## amorphous In-Zn oxide (In:Zn = 2:1), Zn atom (bonded to 4 O at 1.93 to 2.04 Å), defect-free, quenched sample 8
r²SCAN with semicore states results
remark: such values missed their lab check; a learned potential made the glass
⁶⁷Zn C_Q: 34.6 MHz

## amorphous ternary oxide containing gallium and zinc in a mole ratio of 1 to 5, Zn atom (bonded to 4 O; 3.92 Å from the defect) at an O vacancy (charge +2; the missing O was bonded to 4 Zn; nearest metals Zn at 1.9 Å, Zn at 2.0 Å, Zn at 2.3 Å, Zn at 2.4 Å and Ga at 2.9 Å)
DFT-r2SCAN results
remark: such values missed their lab check; a learned potential made the glass; the sign means little, as η is near 1
⁶⁷Zn C_Q: -13.5 MHz
η (EFG): 0.97